CH3CH2CH adsorbed on Rh(211); rev-vdW-DF2; minimum bond length from adsorbed-species carbon to surface rhodium: 2.03 Å; longest C-H bond length in the adsorbate: 1.11 Å; longest C–C bond in the adsorbed species: 1.54 Å